1. Pd_6 cluster on monolayer MoSe₂, non-reacted adsorption configuration: rev-vdW-DF2 (remark: the same calculation in r2SCAN+rVV10 missed its lab check) flat-lying to heaped or upright conversion energy -0.04 eV
2. Zn_3 cluster adsorbed on a freestanding MoS₂ monolayer with a top-side S vacancy concentration of 1/16, non-reacted adsorption configuration: PBEsol (remark: the same calculation in r2SCAN+rVV10 missed its lab check; only one of the forms has an atom in the vacancy; the flat form isn't level) flat-lying to heaped or upright conversion energy -1.28 eV
3. In_5 cluster adsorbed on Ir(111), non-reacted adsorption configuration: RPBE (remark: the same calculation in r2SCAN+rVV10 missed its lab check) flat-lying to heaped or upright conversion energy 0.70 eV
4. supported Zn_6 cluster on bare θ-TaN(0001), Ta-terminated, non-reacted adsorption configuration: RPBE (remark: the same calculation in r2SCAN+rVV10 missed its lab check; a larger cell may hold a lower, longer shape) flat-lying to heaped or upright conversion energy 0.33 eV